DFT results

Crystal & Space group & Functional & Remark & Energy of mixing from Ag3Ga2AlSe6 and Ag3Ga2AlS6 in the I-4 structure [meV/atom] \\
\hline
Ag₆Ga₄Al₂Se₅S₇ & P1, no. 1 & SOGGA & doubtful: it includes the strain energy of another functional's geometry & 6.035 \\